Crystal & System & Functional & Remark & Thermochemical threshold energy at 0 K [eV] \\
\hline
gas-phase dissociative ionization e⁻ + AlH(OSiMe3) → AlH + OSiMe3⁺ (rearranged) + 2 e⁻ & - & B2GP-PLYP-D3(BJ)//ωB97X-D3(BJ) & not checked against measurements & 10.31 \\
gas-phase dissociative electron attachment e⁻ + MeN=CH2 → CH3NCH⁻ + H & parent molecule: N-methylmethanimine & r2SCAN-D4//ωB97X-D3(BJ) & not checked against measurements & 3.54 \\
electron-impact ion-pair formation of Mn⁺ and Br⁻ from gas-phase MnBr & - & CCSD(T)//ωB97X-D3(BJ) & not checked against measurements & 7.01 \\
OH⁺ + Nb(OH)2 + 2e⁻ fragmentation channel of gas-phase Nb(OH)3 under electron impact & - & PBE0-D3(BJ)//ωB97X-D3(BJ) & not checked against measurements; a ground state's spin is unsure & 17.17 \\